gaseous Mo(OOH)Cl3 / ωB97M-V//ωB97X-D3(BJ) (remark: the singlet is spin-contaminated, so the true gap may be twice this) / energy of the singlet relative to the triplet 33.6 kJ/mol